Computed values

With r2SCAN, we obtain for a-B0.49Sr0.27Si0.24O1.485 (remark: a learned potential made the glass) a total dielectric constant (electronic + ionic) of 6.771.